DFT results

Crystal; Space group; Case; Theory; Result
SnPtO₄; Cmmm; under biaxial strain of -1.5% in the (100) plane; r2SCAN+D3(BJ); "energy relative to the unstrained cell 10.28 meV/atom; mean in-plane stress, positive in tension -9.941 GPa"
Ca₄Mg₄Si₃Ge; I4mm; (001) in-plane biaxial strain of +1.5%, no out-of-plane cell relaxation; PET-MAD-S 1.6 (machine-learned potential); "energy relative to the unstrained cell 3.832 meV/atom; mean in-plane stress, positive in tension 1.698 GPa"
In₃Al₂PSb₄; Cm; shear strain of +1.5% between the [010] and [001] directions; PET-OMat-S+D3(BJ) (machine-learned potential); "energy relative to the unstrained cell 0.505 meV/atom; shear stress 0.343 GPa"
HfSSe; P6₃mc; uniaxial ε_[1-100] = +1.5%, ε_⊥ = 0; rev-vdW-DF2; "energy relative to the unstrained cell 1.965 meV/atom; uniaxial stress, positive in tension 1.869 GPa"
Ti₃VB₄; Cm; -0.75% uniaxial deformation along [100]; SevenNet-l3i5 (machine-learned potential); "energy relative to the unstrained cell 0.480 meV/atom; uniaxial stress, positive in tension -2.022 GPa"
In₅AlP₄Sb₂; Cm; +0.5% uniaxial deformation along [010]; optPBE-vdW; "energy relative to the unstrained cell 0.154 meV/atom; uniaxial stress, positive in tension 0.352 GPa"
potassium gold(III) chloride; P2₁/c; +2.4% uniaxial deformation along [010]; DFT-PBEsol; "energy relative to the unstrained cell 0.341 meV/atom; uniaxial stress, positive in tension 0.219 GPa"
Ag6Si2O7; P2/c; +3% uniaxial strain along [010]; PET-MAD-S 1.6 (machine-learned potential); "energy relative to the unstrained cell 1.846 meV/atom; uniaxial stress, positive in tension 1.448 GPa"